Simulation summary

DFT-LDA predicts that CaPb3 (space group Pm-3m) (-3% biaxial strain in the (001) plane, other dimensions held) (remark: doubtful) has a DOS within ~0.2 eV of E_F of 0.390 states/eV per atom and a mean Fermi velocity ⟨v_F⟩ of 5.152 10⁵ m/s.
r2SCAN-L predicts that CrAl3 (space group I4/mmm) (remark: not the ground state) has a DOS within ~0.2 eV of E_F of 0.355 states/eV per atom, a spin polarisation near the Fermi level of -0.98 % and a maximum local spin moment of 2.513 μ_B.
WC predicts that Sc₂Al (space group #194) has a DOS within ~0.2 eV of E_F of 1.326 states/eV per atom.
HSE06 hybrid DFT predicts that Sc₆HfZrO₂ (space group #8) has a DOS within ~0.2 eV of E_F of 0.700 states/eV per atom.